Calculations on Ga2CuAgTe3S in Cm (+3% biaxial (001) strain at constant perpendicular cell length) with DFT-PBEsol (remark: without LO-TO splitting) yield a maximum zone-center phonon frequency (no LO-TO splitting) of 276 cm^-1.
With DFT-PBEsol, we obtain for HgCd2Se3 in Cmc21 (remark: without LO-TO splitting) a maximum zone-center phonon frequency (no LO-TO splitting) of 191 cm^-1.
Calculations on In3GaPSb3 in Pm (+4.5% shear strain between [001] and [010]) with SOGGA (remark: without LO-TO splitting) yield a maximum zone-center phonon frequency (no LO-TO splitting) of 289 cm^-1.
With DFT-PBEsol, we obtain for V2LuYSe8 in I-4 (+1.5% (001) biaxial strain) (remark: without LO-TO splitting) a maximum zone-center phonon frequency (no LO-TO splitting) of 334 cm^-1.
With DFT-r2SCAN, we obtain for Ni2Ti in Fd-3m (remark: without LO-TO splitting) a maximum zone-center phonon frequency (no LO-TO splitting) of 412 cm^-1.
Calculations on Al2STe2 in Imm2 with PET-OMAD-S (machine-learned potential) (remark: without LO-TO splitting) yield a maximum zone-center phonon frequency (no LO-TO splitting) of 458 cm^-1.
With SevenNet-l3i5 (machine-learned potential), we obtain for KAcPb2Se4 in I4/mmm (remark: without LO-TO splitting) a maximum zone-center phonon frequency (no LO-TO splitting) of 170 cm^-1.
Calculations on AuW5 in Cmmm (at the lattice parameters of Ta5Au) with DFT-r2SCAN (remark: without LO-TO splitting) yield a maximum zone-center phonon frequency (no LO-TO splitting) of 165 cm^-1.
Calculations on ordered In0.25Ga0.25Al0.5Sb in P-4m2 with PET-OMAD-S (machine-learned potential) (remark: without LO-TO splitting) yield a maximum zone-center phonon frequency (no LO-TO splitting) of 321 cm^-1.
Calculations on IrTi in Cmmm (+1.5% biaxial (001) strain at constant perpendicular cell length) with DFT-PBEsol (remark: without LO-TO splitting) yield a maximum zone-center phonon frequency (no LO-TO splitting) of 286 cm^-1.
Calculations on ordered Cd0.5Zn0.5Te in Pmm2 (-2% (001) biaxial strain) with PET-OMat-S (machine-learned potential) (remark: without LO-TO splitting) yield a maximum zone-center phonon frequency (no LO-TO splitting) of 187 cm^-1.
With PET-OMat-S (machine-learned potential), we obtain for NiRhHf2 in P4/mmm (remark: without LO-TO splitting) a maximum zone-center phonon frequency (no LO-TO splitting) of 159 cm^-1.
With r²SCAN+rVV10, we obtain for Sn3TeSe5 in R3 (-0.75% (0001) biaxial strain) (remark: without LO-TO splitting) a maximum zone-center phonon frequency (no LO-TO splitting) of 244 cm^-1.
With DFT-PBEsol, we obtain for Ag2ZnPbTe4 in I-42m (remark: without LO-TO splitting) a maximum zone-center phonon frequency (no LO-TO splitting) of 182 cm^-1.
Calculations on LuLiS2 in P-3m1 with DFT-PBEsol (remark: without LO-TO splitting) yield a maximum zone-center phonon frequency (no LO-TO splitting) of 366 cm^-1.
With DFT-PBEsol, we obtain for Ga6InP7 in R3m (under 2 GPa) (remark: without LO-TO splitting) a maximum zone-center phonon frequency (no LO-TO splitting) of 396 cm^-1.